HSE06 with spin–orbit coupling predicts that the junction between SiGe (Ge content 93.75%) and Zn₀.₃₁₂₅Mg₀.₆₈₇₅S₀.₈₇₅Te₀.₁₂₅ grown on Ge(110) (remark: this method failed a lab check: barrier for electrons) has a barrier height for electrons going from the first layer to the second layer of 0.293 eV. a dielectric-dependent hybrid with spin–orbit coupling gives PbHfO3/Sr0.5Ca0.5Zr0.5Ti0.5O3 on SrZr0.75Ti0.25O3(001) (remark: this method failed a lab check: barrier for electrons) a barrier height for electrons going from the first layer to the second layer of 0.050 eV. HSE06 with spin–orbit coupling predicts that the junction between Al₀.₈₁₂₅Ga₀.₁₈₇₅As₀.₄₃₇₅Sb₀.₅₆₂₅ and GaSb grown on AlP₀.₁₈₇₅Sb₀.₈₁₂₅(001) has a barrier height for electrons going from the first layer to the second layer of -0.118 eV, a barrier height for holes going from the first layer to the second layer of -0.619 eV, a calculated band gap Eg of the first layer of 1.391 eV and a calculated band gap Eg of the second layer of 0.654 eV. HSE06 with spin–orbit coupling gives the junction between AlGaSb (Al content 68.75%) and In₀.₁₂₅Ga₀.₈₇₅As₀.₄₃₇₅Sb₀.₅₆₂₅ grown on InAs(001) a barrier height for electrons going from the first layer to the second layer of -0.862 eV, a barrier height for holes going from the first layer to the second layer of -0.139 eV, a calculated band gap Eg of the first layer of 1.298 eV and a calculated band gap Eg of the second layer of 0.297 eV. HSE06 with spin–orbit coupling gives the junction between AlGaAs (Al content 56.25%) and In₀.₁₈₇₅Al₀.₈₁₂₅As₀.₈₇₅P₀.₁₂₅ grown on AlAs(001) a barrier height for electrons going from the first layer to the second layer of -0.188 eV, a barrier height for holes going from the first layer to the second layer of 0.151 eV, a calculated band gap Eg of the first layer of 1.948 eV and a calculated band gap Eg of the second layer of 1.911 eV. HSE06 with spin–orbit coupling predicts that the junction between InAs and Al₀.₀₆₂₅Ga₀.₉₃₇₅As₀.₁₂₅Sb₀.₈₇₅ grown on InAs(110) has a barrier height for electrons going from the first layer to the second layer of 0.778 eV, a barrier height for holes going from the first layer to the second layer of -0.553 eV, a calculated band gap Eg of the first layer of 0.300 eV and a calculated band gap Eg of the second layer of 0.525 eV. HSE06 with spin–orbit coupling predicts that Al0.5625Ga0.4375As0.25Sb0.75/InAs on GaSb(001) has a barrier height for electrons going from the first layer to the second layer of -1.202 eV, a barrier height for holes going from the first layer to the second layer of 0.296 eV, a calculated band gap Eg of the first layer of 1.169 eV and a calculated band gap Eg of the second layer of 0.263 eV. HSE06 with spin–orbit coupling predicts that the junction between GaSb and AlGaSb (Al content 12.5%) grown on InAs(001) has a barrier height for electrons going from the first layer to the second layer of 0.067 eV, a barrier height for holes going from the first layer to the second layer of 0.056 eV, a calculated band gap Eg of the first layer of 0.610 eV and a calculated band gap Eg of the second layer of 0.733 eV. HSE06 with spin–orbit coupling predicts that the junction between InGaAs (In content 68.75%) and MgSe grown on InP(110) (remark: this method failed a lab check: barrier for electrons) has a barrier height for electrons going from the first layer to the second layer of 1.104 eV. HSE06 with spin–orbit coupling gives the junction between SiGe (Ge content 96.875%) and Zn₀.₃₁₂₅Cd₀.₆₂₅Mg₀.₀₆₂₅S grown on GaAs(110) (remark: this method failed a lab check: barrier for electrons) a barrier height for electrons going from the first layer to the second layer of -0.301 eV. HSE06 with spin–orbit coupling predicts that the junction between Al₀.₆₂₅Ga₀.₃₇₅As₀.₈₇₅P₀.₁₂₅ and GaAs₀.₃₁₂₅P₀.₄₃₇₅Sb₀.₂₅ grown on GaAs(001) has a barrier height for electrons going from the first layer to the second layer of 0.031 eV, a barrier height for holes going from the first layer to the second layer of -0.571 eV, a calculated band gap Eg of the first layer of 1.949 eV and a calculated band gap Eg of the second layer of 1.409 eV. HSE06 with spin–orbit coupling gives the junction between Zn₀.₂₅Cd₀.₅Mg₀.₂₅S and GaAs grown on GaAs(110) (remark: this method failed a lab check: barrier for electrons) a barrier height for electrons going from the first layer to the second layer of 0.149 eV. HSE06 with spin–orbit coupling gives MgS0.8125Se0.1875/ZnSe on ZnSe(001) a barrier height for electrons going from the first layer to the second layer of -0.475 eV, a barrier height for holes going from the first layer to the second layer of -1.305 eV, a calculated band gap Eg of the first layer of 4.103 eV and a calculated band gap Eg of the second layer of 2.323 eV. HSE06 with spin–orbit coupling gives the junction between In₀.₁₈₇₅Ga₀.₈₁₂₅P₀.₇₅Sb₀.₂₅ and AlAsSb (Sb content 25%) grown on GaAs(001) a barrier height for electrons going from the first layer to the second layer of -0.262 eV, a barrier height for holes going from the first layer to the second layer of 0.187 eV, a calculated band gap Eg of the first layer of 1.481 eV and a calculated band gap Eg of the second layer of 1.406 eV. a dielectric-dependent hybrid with spin–orbit coupling predicts that the junction between Ba₀.₅Sr₀.₅HfO₃ and LaGa₀.₂₅Sc₀.₇₅O₃ grown on Ba₀.₅Sr₀.₅HfO₃(001) (remark: this method failed a lab check: barrier for electrons) has a barrier height for electrons going from the first layer to the second layer of 0.688 eV. HSE06 with spin–orbit coupling predicts that the junction between AlPSb (Sb content 75%) and InAs grown on InAs(001) has a barrier height for electrons going from the first layer to the second layer of -1.037 eV, a barrier height for holes going from the first layer to the second layer of 0.113 eV, a calculated band gap Eg of the first layer of 1.223 eV and a calculated band gap Eg of the second layer of 0.300 eV. HSE06 with spin–orbit coupling gives the junction between Ge and SiGe (Ge content 21.875%) grown on Si₀.₇₅Ge₀.₂₅(001) a barrier height for electrons going from the first layer to the second layer of -0.370 eV, a barrier height for holes going from the first layer to the second layer of 0.810 eV, a calculated band gap Eg of the first layer of 0.583 eV and a calculated band gap Eg of the second layer of 1.023 eV. HSE06 with spin–orbit coupling predicts that GaAs0.875P0.125/In0.25Al0.75P on GaAs(001) has a barrier height for electrons going from the first layer to the second layer of -0.146 eV, a barrier height for holes going from the first layer to the second layer of 0.794 eV, a calculated band gap Eg of the first layer of 1.401 eV and a calculated band gap Eg of the second layer of 2.049 eV. a dielectric-dependent hybrid with spin–orbit coupling gives the junction between β-(Al0.75Ga0.25)2O3 and β-AlGaO3 grown on β-(Al0.75Ga0.25)2O3(001) a barrier height for electrons going from the first layer to the second layer of -0.403 eV, a calculated band gap Eg of the first layer of 7.041 eV and a calculated band gap Eg of the second layer of 6.473 eV. HSE06 with spin–orbit coupling gives the junction between ZnMgS (Zn content 6.25%) and Ge grown on GaAs(110) (remark: this method failed a lab check: barrier for electrons) a barrier height for electrons going from the first layer to the second layer of -0.474 eV. HSE06 with spin–orbit coupling predicts that the junction between CdSSe (Se content 56.25%) and CdS₀.₃₇₅Se₀.₀₆₂₅Te₀.₅₆₂₅ grown on GaSb(001) has a barrier height for electrons going from the first layer to the second layer of 0.271 eV, a barrier height for holes going from the first layer to the second layer of -0.652 eV, a calculated band gap Eg of the first layer of 1.574 eV and a calculated band gap Eg of the second layer of 1.193 eV. HSE06 with spin–orbit coupling gives the junction between InGaP (In content 25%) and AlAsP (P content 25%) grown on In₀.₀₆₂₅Ga₀.₉₃₇₅As(001) a barrier height for electrons going from the first layer to the second layer of -0.214 eV, a barrier height for holes going from the first layer to the second layer of 0.273 eV, a calculated band gap Eg of the first layer of 1.838 eV and a calculated band gap Eg of the second layer of 1.897 eV. HSE06 with spin–orbit coupling predicts that the junction between InAlN (In content 31.25%) and AlGaN (Al content 12.5%) grown on GaN(0001) has a barrier height for electrons going from the first layer to the second layer of 0.364 eV and a calculated band gap Eg of the second layer of 3.466 eV. HSE06 with spin–orbit coupling predicts that the junction between InP and In₀.₆₈₇₅Al₀.₀₆₂₅Ga₀.₂₅As grown on InP(001) has a barrier height for electrons going from the first layer to the second layer of -0.321 eV, a barrier height for holes going from the first layer to the second layer of -0.463 eV, a calculated band gap Eg of the first layer of 1.384 eV and a calculated band gap Eg of the second layer of 0.600 eV. a dielectric-dependent hybrid with spin–orbit coupling predicts that the junction between β-(Al₀.₂₅Ga₀.₇₅)₂O₃ and β-Al₁.₅In₀.₂₅Ga₀.₂₅O₃ grown on β-Al₁.₅In₀.₂₅Ga₀.₂₅O₃(001) has a barrier height for electrons going from the first layer to the second layer of 0.464 eV, a calculated band gap Eg of the first layer of 5.608 eV and a calculated band gap Eg of the second layer of 6.341 eV. HSE06 with spin–orbit coupling gives the junction between InAlP (In content 6.25%) and GaAsP (P content 62.5%) grown on GaP(001) a barrier height for electrons going from the first layer to the second layer of 0.555 eV, a barrier height for holes going from the first layer to the second layer of -0.815 eV, a calculated band gap Eg of the first layer of 2.150 eV and a calculated band gap Eg of the second layer of 1.890 eV. HSE06 with spin–orbit coupling gives the junction between InP and InGaAs (In content 56.25%) grown on InP(110) a barrier height for electrons going from the first layer to the second layer of -0.321 eV, a barrier height for holes going from the first layer to the second layer of -0.455 eV, a calculated band gap Eg of the first layer of 1.384 eV and a calculated band gap Eg of the second layer of 0.608 eV. HSE06 with spin–orbit coupling predicts that the junction between SiGe (Ge content 50%) and SiGe (Ge content 68.75%) grown on Si₀.₂₅Ge₀.₇₅(001) has a barrier height for electrons going from the first layer to the second layer of 0.190 eV, a barrier height for holes going from the first layer to the second layer of -0.114 eV, a calculated band gap Eg of the first layer of 0.826 eV and a calculated band gap Eg of the second layer of 0.902 eV. HSE06 with spin–orbit coupling predicts that the junction between InAs and Al₀.₆₂₅Ga₀.₃₇₅As₀.₂₅Sb₀.₇₅ grown on InAs₀.₆₈₇₅P₀.₃₁₂₅(001) has a barrier height for electrons going from the first layer to the second layer of 1.336 eV, a barrier height for holes going from the first layer to the second layer of -0.220 eV, a calculated band gap Eg of the first layer of 0.310 eV and a calculated band gap Eg of the second layer of 1.426 eV. HSE06 with spin–orbit coupling predicts that In0.125Al0.875As/AlAs0.875Sb0.125 on InP(001) has a barrier height for electrons going from the first layer to the second layer of -0.041 eV, a barrier height for holes going from the first layer to the second layer of -0.102 eV, a calculated band gap Eg of the first layer of 1.679 eV and a calculated band gap Eg of the second layer of 1.537 eV. HSE06 with spin–orbit coupling predicts that the junction between AlAsP (P content 62.5%) and GaAsP (P content 43.75%) grown on GaP₀.₈₁₂₅Sb₀.₁₈₇₅(001) has a barrier height for electrons going from the first layer to the second layer of 0.533 eV, a barrier height for holes going from the first layer to the second layer of -0.666 eV, a calculated band gap Eg of the first layer of 2.046 eV and a calculated band gap Eg of the second layer of 1.912 eV. HSE06 with spin–orbit coupling predicts that the junction between InP and In₀.₇₅Ga₀.₂₅As₀.₈₇₅P₀.₁₂₅ grown on InP(110) has a barrier height for electrons going from the first layer to the second layer of -0.330 eV, a barrier height for holes going from the first layer to the second layer of -0.475 eV, a calculated band gap Eg of the first layer of 1.384 eV and a calculated band gap Eg of the second layer of 0.578 eV.